Simulation summary

Compound; Symmetry; System; Theory; Remark; Result
SO2 adsorbed on Si0.5Ge0.5(100)-(2×1), with one H on each dimer atom; -; coverage 0.82 per nm², intact; ωB97M-V//r²SCAN+rVV10; "not checked against measurements; one random arrangement of the alloy"; ΔE_ads (negative means binding) -0.25 eV
gas-phase dissociation MoCl4(OiPr)⁻ → MoCl4 + OiPr⁻; -; -; ωB97M-V//ωB97X-D3(BJ); not checked against measurements; dissociation energy at 0 K 4.34 eV
gaseous Mo(CO)(NO)⁺; -; triplet, cation of: carbonyl(nitrosyl)molybdenum; r²SCAN-D4//ωB97X-D3(BJ); the singlet is spin-contaminated, so the true gap may differ much; E(singlet) − E(triplet) 0.05 eV
gas-phase reaction BiH2Ph → BiH + C6H6; -; -; ωB97M-V//PBE0-D3(BJ); "not checked against measurements; spin-orbit coupling is treated only roughly"; "reaction enthalpy at 298 K -28.2 kJ/mol; Gibbs free energy of reaction at 298 K and 1 bar -60 kJ/mol; Gibbs free energy of reaction at 500 K and 1 bar -82 kJ/mol; Gibbs free energy of reaction at 700 K and 1 bar -103 kJ/mol"
a-Al2O3/a-In3GaZn2O8 stack; -; "Zn atom (bonded to 3 O at 1.86 to 2.05 Å; 2.5 Å from the defect's centre; 1.9 Å into the amorphous In3GaZn2O8 from the interface) at an O vacancy with added F (charge +1; 2.6 Å into the amorphous In3GaZn2O8 from the interface) in a stack"; PBEsol ΔSCF on HSE06 geometries; "atoms' shifts narrowly missed their lab check; one small model of the interface"; "zinc 2p binding energy minus its average over the interior of the amorphous In3GaZn2O8 lacking the defect 0.70 eV; initial-state (IS) core-level shift ΔEIS of Zn 2p, with the mean binding energy inside the defect-free amorphous In3GaZn2O8 taken as zero 0.62 eV; final-state shift ΔEFS(Zn 2p) vs. the mean line inside a-In3GaZn2O8 without the defect 0.08 eV"
layered hexagonal phase of AlN with a chromium cation fraction of 8.33%, constrained to stay flat; -; stress-free, one quasi-random Al44Cr4N48 cell; r2SCAN; not checked against measurements; energy relative to the wurtzite phase 157.6 meV per formula unit
O-site N dopant in amorphous InGaZnO (In/Ga/Zn = 3/2/1); -; mean over 4 sites with 1 In + 1 Ga + 1 Zn around the defect's anion, Fermi level at the conduction band minimum, against ½N2 and ½O2; HSE06; "a learned potential made the glass; not checked against measurements, and a related check on crystals missed; a single hole may be bound too weakly"; ΔEf (charge 0) 4.55 eV
bare Ru(0001) surface; -; "reaction RuCp2 → C10H9Ru* + H* (by C-H scission; RuCp2 = bis(cyclopentadienyl)ruthenium), 1.01 nm² cell"; r²SCAN+rVV10; -; "C–H separation at the saddle point for the bond that breaks 1.55 Å; lower bound on the imaginary frequency along the reaction coordinate at the transition state 815 cm^-1; ZPE contribution to the energy of the transition state measured from the separated reactants -0.27 eV"
amorphous In-Ga-Zn oxide (In:Ga:Zn = 1:1:4); -; "Zn atom (bonded to 4 O; to 5 O without the defect; 2.40 Å from the defect) at interstitial H (charge +1; as a hydroxyl; nearest metals Zn at 2.4 Å, Zn at 2.4 Å, Zn at 2.5 Å, Zn at 2.7 Å and Zn at 2.8 Å)"; HSE06 on r²SCAN geometries; "such values missed their lab check; a learned potential made the glass"; ⁶⁷Zn quadrupolar coupling constant C_Q -15.4 MHz
zinc-blende aluminum arsenide; F-43m, #216; vacancy on As's site, charge +1, no free-carrier scattering, 1e20 defects/cm³; r²SCAN + T-matrix and Boltzmann transport; "this method missed its lab check on dopants that give free carriers; the defect's scattering is probably a little low; a lower structure may have been missed; this charge state may not be the stable one; rough, as an atom is too loosely held to be harmonic"; "defect contribution to the mean phonon scattering rate at 0.5 THz 0.37 ns⁻¹; defect contribution to the mean phonon scattering rate at 1 THz 15 ns⁻¹; defect contribution to the mean phonon scattering rate at 1.5 THz 410 ns⁻¹; defect contribution to the mean phonon scattering rate at 2 THz 55 ns⁻¹; defect contribution to the mean phonon scattering rate at 3 THz 72 ns⁻¹; defect contribution to the mean phonon scattering rate at 4 THz 97 ns⁻¹"
the aqueous equilibrium [CrF2(H2O)4]⁺ ⇌ [CrF2(OH)(H2O)3] + H⁺; -; -; PBE0-D3(BJ)/SMD//B3LYP-D4 with no outer waters and a literature proton hydration energy; "the same calculation in ωB97M-V/SMD missed its lab check; the method's mean absolute error on like measurements is 4.1 log units"; pK_a at 25 °C 5.8
atomic O adsorbed on bare WC(0001), ending in W; -; coverage 1.14 per nm²; r²SCAN+rVV10; -; d_min(O_ads-W_surf) 2.05 Å